Simulation summary

Compound & Symmetry & Case & Method & Result \\
\hline
Ba1 Mg2 O3 & Immm, no. 71 & -0.8% biaxial strain in the (100) plane & PET-OMat-S (machine-learned potential) & energy relative to the unstrained cell 0.811 meV/atom; mean in-plane stress, positive in tension -1.132 GPa \\
RhTeS2 & C2/m & +1.6% biaxial strain in the (001) plane & PET-OMat-S (machine-learned potential) & energy relative to the unstrained cell 4.268 meV/atom; mean in-plane stress, positive in tension 1.869 GPa \\
Mg2 N2 Sr1 & P-3m1, no. 164 & +2% biaxial strain in the (0001) plane & vdW-DF & energy relative to the unstrained cell 6.804 meV/atom; mean in-plane stress, positive in tension 3.470 GPa \\
2H-WSe2 & - & +1.5% shear strain between [11-20] and [0001] & LDA & energy relative to the unstrained cell 0.337 meV/atom; shear stress 0.362 GPa \\
MgGeO3 ilmenite & - & -2% uniaxial strain along [0001] & CHGNet 0.3.0+D3(BJ) (machine-learned potential) & energy relative to the unstrained cell 2.074 meV/atom; uniaxial stress, positive in tension -3.391 GPa \\
ordered Sr0.5Ca0.5Sb2 & P-1, no. 2 & +0.5% biaxial strain in the (001) plane & HISS & energy relative to the unstrained cell 0.410 meV/atom; mean in-plane stress, positive in tension 0.413 GPa \\
Hf1 O3 Sr1 & Cmcm, no. 63 & -2% biaxial strain in the (001) plane & r2SCAN & energy relative to the unstrained cell 10.25 meV/atom; mean in-plane stress, positive in tension -6.028 GPa \\
Lu3HfPd4 & Cm & -0.8% uniaxial strain along [001] & PET-OMat-S (machine-learned potential) & energy relative to the unstrained cell 0.357 meV/atom; uniaxial stress, positive in tension -0.717 GPa \\
Al4 S1 Sb4 Zn1 & R3m, no. 160 & +3.38% shear strain between [0001] and [1-100] & r2SCAN+D3(BJ)-ATM & energy relative to the unstrained cell 2.652 meV/atom; shear stress 0.907 GPa \\
1T-SnSe2 & P-3m1, no. 164 & +4.5% uniaxial strain along [11-20], other dimensions held & rVV10 & energy relative to the unstrained cell 13.89 meV/atom; uniaxial stress, positive in tension 3.411 GPa \\
beta-cristobalite SiO2 & I-42d, no. 122 & +1.6% biaxial strain in the (001) plane & PBEsol & energy relative to the unstrained cell 0.817 meV/atom; mean in-plane stress, positive in tension 0.634 GPa \\
S3 Se3 Sn2 Zr1 & P3m1, no. 156 & -0.75% uniaxial strain along [11-20] & r2SCAN+D3(BJ)-ATM & energy relative to the unstrained cell 0.505 meV/atom; uniaxial stress, positive in tension -0.880 GPa \\
Ag2 Cd1 Ge1 Se1 Te3 & Cm, no. 8 & +1% uniaxial strain along [100] & PBEsol & energy relative to the unstrained cell 0.354 meV/atom; uniaxial stress, positive in tension 0.382 GPa \\
Cu2 Ge1 Te4 Zn1 & I-4, no. 82 & +1% biaxial strain in the (110) plane & LDA & energy relative to the unstrained cell 1.748 meV/atom; mean in-plane stress, positive in tension 1.066 GPa \\
chalcopyrite CuBSe2 & I-42d & -4.5% biaxial strain in the (100) plane & PET-OMat-S (machine-learned potential) & energy relative to the unstrained cell 31.15 meV/atom; mean in-plane stress, positive in tension -6.597 GPa \\
Bi1 O2 & C2/c, no. 15 & +3% uniaxial strain along [001] & TM & energy relative to the unstrained cell 4.015 meV/atom; uniaxial stress, positive in tension 3.308 GPa \\